Q: What does HSE06, on rev-vdW-DF2's cells give for PtThSe₂ (space group P3m1, #156)?
A: The change in the HSE06 band gap for 1% of stretch in the plane is -33.9 meV.